Simulation summary

[r2SCAN] an extra Ar atom in amorphous TiN, in one cell, at the most stable site, with nearby atoms Ti 2.44, Ti 2.61, Ti 2.64, N 2.69 Å away (remark: a most stable site has a host atom moved to another place, and a lower one may have been missed; a learned potential made the glass): vibrational frequency ν_min of Ar (lowest of 3 modes, fixed host) = 140 cm-1, rigid-host ν_vib(Ar) for the middle of the three modes = 215 cm-1, wavenumber of the highest of three localised argon modes in a rigid host = 291 cm-1